DFT results

LaTi<sub>2</sub>TaO<sub>8</sub> [I-4m2] / HSE06 / calculated band gap E<sub>g</sub> 4.03 eV
CuAuMnGeSe<sub>4</sub> [I-4] / SCAN / density of states within about 0.4 eV of the Fermi energy 0.114 states/eV per atom / degree of spin polarisation around E<sub>F</sub> 31.09 % / maximum local spin moment 4.370 Bohr magnetons
ordered Hf<sub>0.2</sub>Zr<sub>0.8</sub>S<sub>0.6</sub>Se<sub>1.4</sub> [P3m1] / r²SCAN / directionally averaged hole effective mass (harmonic mean) 0.300 m0
SrCr<sub>2</sub>C<sub>2</sub> [I4/mmm], +0.5% biaxial strain in the (001) plane / r²SCAN / density of states within about 0.2 eV of the Fermi energy 0.417 states/eV per atom / degree of spin polarisation around E<sub>F</sub> 22.80 % / maximum local spin moment 1.864 Bohr magnetons / E<sub>strain</sub> 0.148 meV per atom / average in-plane normal stress (+ tensile, − compressive) 0.841 GPa
In2CO [R-3m] / BEEF-vdW / cell volume per atom 15.5 Å³/atom
ordered K<sub>0.5</sub>Rb<sub>0.5</sub>BiS<sub>2</sub> [C2] / TASK / calculated band gap E<sub>g</sub> 2.88 eV
Zr6Al3CN2 [C2/m] / HSE06 / Debye temperature Θ<sub>D</sub> from the average sound velocity 530.3 K
ordered PbS<sub>0.25</sub>Se<sub>0.5</sub>Te<sub>0.25</sub> [P4/mmm], +1% biaxial strain in the (001) plane / ωB97X / calculated band gap E<sub>g</sub> 4.33 eV